Computed values

Compound & Symmetry & measured & Theory & Remark & Heat of formation [eV/atom] \\
\hline
VZrTaO6 & P4_2nm, No. 102 & - & DFT-r2SCAN & - & -3.17 \\
stannite-type Cu2CdGeTe4 & - & - & DFT (LDA) & doubtful: it includes the strain energy of another functional's geometry & 0.02 \\
TaRe2MoP4 & P3m1, No. 156 & - & mBEEF & - & -0.34 \\
TaNb5N6 & P-6, No. 174 & - & DFT-PBEsol & - & -1.33 \\
MgZn5S2Te4 & P3m1 & - & vdW-DF2 & - & -0.68 \\
ZrSe2I2 & C2/m & - & MACE-MPA-0+D3(BJ) (machine-learned potential) & - & -1.11 \\
ordered CuGaSe0.5S1.5 & C2, No. 5 & - & DFT-r2SCAN & - & -0.68 \\
Ta2Al3 & P4/m, No. 83 & Ta2Al3 (phase not stated): formation enthalpy = -94.6 kJ/mol (298 K, Knudsen effusion mass spectrometry) & DFT-PBEsol & - & -0.24 \\
Mg2Mn2S3Se & R3m & - & DFT-PBEsol & not the ground state & -0.85 \\
ordered Mg0.25Cd0.75S & I-42m, No. 121 & - & DFT-HSE06 & - & -0.98 \\
ScPd4CuGa2 & P4/mmm, No. 123 & - & r2SCAN+D3(BJ)-ATM & - & -0.67 \\
ordered Hg0.25Mg0.75Se & P-43m, No. 215 & - & optB86b-vdW & - & -0.98 \\
YPd7 & Fm-3m, No. 225 & - & DFT-r2SCAN & - & -0.46 \\
Mg4IrAuIn2 & P-6m2 & - & MACE-MPA-0 (machine-learned potential) & - & -0.32 \\
LiInS2 & P-3m1 & - & DFT-PBEsol & - & -0.92 \\
CaLaAu2As2 & P-3m1, No. 164 & - & DFT (LDA) & - & -0.97 \\